1. ordered Ge0.75Si0.25 (Pmc21), (010) facet, 6.9 Å film, hydrogen-capped: rMS-RPBEl CBM depth below vacuum 3.2 eV
2. Ga2PAs (P21/m), (010) surface, 13.7 Å film: r²SCAN CBM depth below vacuum 4.3 eV
3. ordered In0.2Ga0.6Al0.2Sb (Cm), (010) facet, 6.6 Å film: r²SCAN+D3(BJ) CBM depth below vacuum 4.5 eV
4. C1 Cd1 N2 (I-42d), (110) facet, 3.4 Å film: LDA CBM depth below vacuum 3.3 eV
5. Au1 S2 Tl1 (P4/mbm), (100) facet, 11.1 Å film: r²SCAN+SOC CBM depth below vacuum 5.0 eV
6. Br2 Cl4 Rb2 V1 (I4/mmm), (101) facet, 11.5 Å film: r²SCAN CBM depth below vacuum 5.5 eV
7. Bi1 Gd1 O4 (P21/c), (001) facet, 3.9 Å film: GGA-PBEsol CBM depth below vacuum 6.0 eV
8. KCuTe (P-6m2), (11-20) surface, 15.4 Å film: HSE CBM depth below vacuum 2.3 eV
9. Ca2 Ni3 O8 (C2/m), (110) facet, 10.0 Å film: BEEF-vdW CBM depth below vacuum 5.2 eV
10. Cd1 Ge1 K2 Se4 (I-42m), (100) facet, 4.0 Å film: r²SCAN CBM depth below vacuum 3.2 eV
11. Ga3AlP3As (Pmm2), (100) surface, 9.7 Å film: r²SCAN CBM depth below vacuum 4.4 eV
12. K1 Rh1 Se2 (P-3m1), (10-10) facet, 9.9 Å film: TASK CBM depth below vacuum 3.1 eV
13. ordered Mg0.5Zn0.5O (Pna21), (100) facet, 8.5 Å film: BEEF-vdW CBM depth below vacuum 3.7 eV
14. CuSO4 (P21/m), sheet, 3 layers: HISS (remark: not the ground state) CBM depth below vacuum 5.4 eV
15. Br2 Li4 O1 (I4/mmm), (100) facet, 3.9 Å film: GGA-PBEsol CBM depth below vacuum 1.8 eV
16. Sb4SSeTe4, neutral Te vacancy (site 1 of 4) in a sheet, 20-atom cell: HSE (remark: doubtful) CBM depth below vacuum 4.3 eV